Relaxed structures from a DFT study of the reaction MoO2Br2* → MoO2Br* + Br* on Mo(110) precovered with 10.7 NH per nm²

They can include metastable forms and reference structures, such as a clean host or a free molecule. Learned potentials proposed many of the starting structures, and made any amorphous part.

A slab (H12Mo64N12), relaxed in rev-vdW-DF2 with the first 32 atoms held:
88
Lattice="10.9074 0 0 -3.6358 10.2836 0 0 0 25" pbc="T T F"
Mo 0 0 6
Mo 2.727 0 6
Mo 5.454 0 6
Mo 8.181 0 6
Mo -0.909 2.571 6
Mo 1.818 2.571 6
Mo 4.545 2.571 6
Mo 7.272 2.571 6
Mo -1.818 5.142 6
Mo 0.909 5.142 6
Mo 3.636 5.142 6
Mo 6.363 5.142 6
Mo -2.727 7.713 6
Mo 0 7.713 6
Mo 2.727 7.713 6
Mo 5.454 7.713 6
Mo 0.909 1.285 8.226
Mo 3.636 1.285 8.226
Mo 6.363 1.285 8.226
Mo 9.089 1.285 8.226
Mo 0 3.856 8.226
Mo 2.727 3.856 8.226
Mo 5.454 3.856 8.226
Mo 8.181 3.856 8.226
Mo -0.909 6.427 8.226
Mo 1.818 6.427 8.226
Mo 4.545 6.427 8.226
Mo 7.272 6.427 8.226
Mo -1.818 8.998 8.226
Mo 0.909 8.998 8.226
Mo 3.636 8.998 8.226
Mo 6.363 8.998 8.226
Mo 10.024 2.496 10.444
Mo 6.388 5.129 10.44
Mo -2.692 7.639 10.45
Mo 2.704 7.758 10.414
Mo -0.875 10.248 10.441
Mo 7.286 10.208 10.434
Mo 5.444 0.048 10.458
Mo 1.872 2.556 10.5
Mo 4.531 2.617 10.496
Mo 7.272 2.564 10.486
Mo -1.795 5.077 10.456
Mo 0.932 5.137 10.457
Mo 3.637 5.194 10.493
Mo 0.032 7.691 10.464
Mo 5.455 7.695 10.457
Mo 4.535 10.26 10.472
Mo 4.493 6.616 12.609
Mo 1.077 0.842 12.653
Mo 6.433 1.412 12.725
Mo 0.089 3.469 12.668
Mo -0.798 6.018 12.696
Mo 1.777 6.777 12.71
Mo -1.664 8.572 12.691
Mo 6.497 8.935 12.69
Mo 3.697 9.117 12.674
Mo 0.871 9.412 12.705
Mo 9.215 1.195 12.759
Mo 3.63 1.726 12.822
Mo 8.266 3.759 12.772
Mo 5.474 4.017 12.775
Mo 2.635 4.216 12.775
Mo 7.303 6.341 12.764
N 1.668 2.52 13.7
N 0.072 7.718 13.728
N -0.866 10.275 13.744
N 0.903 5.136 13.769
N 10.523 0.219 13.985
N 7.688 0.369 13.985
N 9.589 2.8 14.026
N 6.757 3.009 14.001
N 8.647 5.391 14.016
N 5.736 5.724 13.975
N 7.744 7.964 13.987
N 4.043 3.381 14.081
H 1.723 2.527 14.728
H 0.848 5.171 14.798
H 0.042 7.739 14.759
H -0.905 10.227 14.774
H 10.566 0.158 15.009
H 7.765 0.379 15.008
H 6.807 2.961 15.026
H 8.65 5.357 15.043
H 5.707 5.735 15.001
H 7.736 7.982 15.014
H 9.613 2.782 15.052
H 4.145 3.405 15.104
